Computed values

Co4Ga3Ge (R3) was studied in r²SCAN, where its volume equals 12.2 Å³ per atom.
Mg3Ta6O11 (P-3m1) was studied in HSE, where its calculated band gap equals 1.34 eV.
orthorhombic Fe5Ir(021) surface (Cmmm) was studied in r²SCAN, where its surface energy equals 2.61 J/m².
hexagonal LaMg3Ga2(11-20) surface (P6/mmm) was studied in r²SCAN, where its surface energy equals 0.91 J/m².
Within r2SCANh, tetragonal AlTa2O6 (P42/mnm) is found to have a magnetic moment of 0.00 μB per atom.
Within r²SCAN, orthorhombic HfNiSi(112) surface (Pnma) (spin-paired calculation) is found to have a surface energy of 2.31 J/m².
Within r²SCAN, orthorhombic Ba2VN3 (Cmce) is found to have a density of 5.51 g/cm³, an energy above competing phases of -181 meV/atom and a cohesive energy of 5.15 eV/atom.
cubic Ti3Cu2O (P4132) was studied in r2SCAN+rVV10, where its volume equals 12.4 Å³ per atom.
tetragonal ZrTa3C4 (I4/mmm) was studied in r²SCAN, where its bulk modulus equals 312 GPa.
hexagonal Hf2MoAl3(21-30) surface (P63/mmc) was studied in r²SCAN, where its work function equals 4.03 eV.
orthorhombic Pr3SbTe2 (Immm) was studied in r2SCAN+rVV10, where its shear modulus equals 30 GPa and its Young's modulus equals 78 GPa.
Sb2OSeS (C2/m) was studied in r2SCAN+rVV10, where its formation energy equals -0.69 eV per atom.
The (11-20) surface of Hf5Al3C (P63/mcm) was studied in r²SCAN, where its surface energy equals 2.03 J/m².
olivine-type LiInSiO4(101) surface was studied in r²SCAN, where its ionization energy equals 6.13 eV.
Within r²SCAN, Ca4IrO6 (R-3c) (remark: the magnetic order is undecided) is found to have a magnetic moment of 0.09 μB per atom.
scheelite-type sodium yttrium molybdate (I-4) was studied in an optimally tuned hybrid (PBE-based, with a spin-orbit correction), where its calculated excess of the least direct gap over the band gap, by the optimally tuned hybrid equals 0.02 eV.
rhombohedral CaNi3(10-11) surface (R-3m) was studied in r2SCAN+rVV10, where its surface energy equals 1.67 J/m².
orthorhombic SrO2 (strontium peroxide) (Immm) was studied in r²SCAN, where its density equals 4.35 g/cm³, its energy above competing phases equals 23 meV/atom and its cohesive energy equals 4.55 eV/atom. Measurements on SrO2 (tetragonal, I4/mmm) find a density of 4.78 g/cm³ (298 K).
L10 MnGa(101) surface was studied in r2SCAN+rVV10, where its work function equals 4.62 eV.
tetragonal La4Zn3Bi8 (I-42m) was studied in r²SCAN, where its ratio of the second-greatest to the greatest of the three principal plasma energies equals 1, its share of sunlight that a flat surface absorbs equals 46 %, its transmittance of daylight through a film 10 nm thick equals 21 %, its plasmonic quality −ε1/ε2 at 633 nm equals 0.00, its reflectance at 633 nm equals 51 % and its contrast of the reflectance between polarisations at 633 nm equals 3 points.
tetragonal Li2EuGeS4 (I-42m) was studied in Boltzmann equation in r2SCAN, where its share of the lattice thermal conductivity that is tunnelling between modes in r2SCAN at 300 K equals 6.19 % and its mean width of the phonons, as a share of their frequency, in r2SCAN at 300 K equals 2.2 %.
Within Boltzmann equation in PET-MAD, on a structure that the potential relaxed and DFT didn't, AgAlSnSe4 (I-4) (temperature: 300) is found to have a mean lattice thermal conductivity at 300 K by the Boltzmann equation in a learned potential of 2.43 W/(m K), a lattice thermal conductivity in its best direction at 300 K by the Boltzmann equation in a learned potential of 2.64 W/(m K), a lattice thermal conductivity in its worst direction at 300 K by the Boltzmann equation in a learned potential of 2.33 W/(m K), a ratio of the best direction's lattice thermal conductivity to the worst's at 300 K by the Boltzmann equation in a learned potential of 1.14, a mean lattice thermal conductivity with one isotope of each element at 300 K by the Boltzmann equation in a learned potential of 2.45 W/(m K) and a mean width of the phonons, as a share of their frequency, at 300 K by the Boltzmann equation in a learned potential of 2.05 %.
Within G0W0 from r2SCAN (with r2SCAN's spin-orbit coupling added), rhombohedral Al6Ge5 (R-3c) is found to have a calculated least direct gap by G0W0 with spin-orbit coupling of 1.09 eV and a calculated excess of the least direct gap over the band gap by G0W0 with spin-orbit coupling of 0.28 eV.
brannerite-type zinc metavanadate (C2/m) was studied in Meep, on r2SCAN with the gap of HSE06, where its wire-grid extinction ratio at 248 nm equals 38.9 dB and its wire-grid transmittance at 248 nm equals 33 %.
Within Meep, on r2SCAN, hexagonal BaTaS3 (P63/mmc) is found to have a wire-grid extinction ratio at 365 nm of 13.6 dB and a wire-grid transmittance at 365 nm of 70 %.
elpasolite-type K2NaGaF6 (Fm-3m) was studied in r²SCAN, where its shear modulus equals 31 GPa and its Young's modulus equals 78 GPa.
Lu2AsTe (R-3m) was studied in r²SCAN, where its density equals 9.09 g/cm³, its energy above competing phases equals 26 meV/atom, its cohesive energy equals 5.00 eV/atom and its states at Fermi level equals 0.36 per eV per atom.
Within HSE, tetragonal HgZnBe2Se4 (I-42m) is found to have a calculated least direct gap of 2.40 eV and a calculated band gap with spin-orbit coupling of 2.26 eV.
Within r²SCAN, hexagonal Sc3IrAl3Ge2 (P-62m) is found to have a bulk modulus of 115 GPa.
Within r²SCAN, orthorhombic yttrium manganite (Pnma) is found to have a formation energy of -3.03 eV per atom.
cubic Ba3Nb4O12 (Im-3m) was studied in HSE, where its density equals 6.18 g/cm³ and its energy above competing phases equals 25 meV/atom.
tetragonal Ti2Cu3(102) surface (P4/nmm) was studied in r2SCAN+rVV10, where its surface energy equals 2.61 J/m².